gas-phase dissociation RhCp(CO)(PH3)⁻ → RhCp(CO)⁻ + PH3 by ωB97M-V//ωB97X-D3(BJ) (remark: not checked against measurements) -> dissociation energy at 0 K 0.63 eV